DFT results

GFN1-xTB (tight binding) run on rock salt silver(I) chloride, -1.5% uniaxial strain along [110] finished: strain-induced change in total energy = 0.146 meV/atom, applied uniaxial stress (σ > 0 for tension) = -0.145 GPa
DFT-PBEsol run on TaSiC2 [P63mc] finished: formation enthalpy = 0.1 eV/atom
PW91 run on Hf2ZrTiO8 [P-42m], -2.4% biaxial strain in the (001) plane finished: electron effective mass = 2.15 m_0
r2SCAN+SOC run on AuCuSn2 [P-3m1] finished: formation enthalpy = -0.1 eV/atom
DFT-PBE run on InGaO3 [Cm], +3% biaxial strain in the (100) plane finished: electron effective mass = 0.17 m_0
SevenNet-0 (machine-learned potential) run on Mg3ZnSi2O8 [R-3m] finished: elastic constant C44 = 96.26 GPa
SevenNet-l3i5 (machine-learned potential) run on TiAlO3 [R3c], +1% uniaxial strain along [1-100] finished: strain-induced change in total energy = 0.661 meV/atom, applied uniaxial stress (σ > 0 for tension) = 2.181 GPa
DFT (LDA) run on nickel monosilicide [Cmmm], on the lattice of TiSi finished: magnetization M = 0.0 Bohr magnetons per atom
optB88-vdW run on Sr2ZnN2 [I4/mmm], +2% biaxial strain in the (001) plane finished: calculated direct gap Eg,dir = 0.811 eV
PET-MAD-S 1.6 (machine-learned potential) run on TiNbGe2Si2 [C2], -0.5% uniaxial strain along [100] finished: strain-induced change in total energy = 0.293 meV/atom, applied uniaxial stress (σ > 0 for tension) = -1.238 GPa
DFT-PBE run on Mn5Pt2Pd3 [P2/m], +2.4% biaxial strain in the (010) plane finished: lattice parameter along the a axis = 7.038 Å, b = 2.915 Å, length of lattice vector c = 7.634 Å, density ρ = 10.50 g cm⁻³, nearest-neighbor distance averaged over all atoms = 2.730 Å, shortest Pt–neighbor distance in the first coordination shell = 2.721 Å
GFN1-xTB (tight binding) run on GeSi4C5 [R3m] finished: volume = 12 Å^3/atom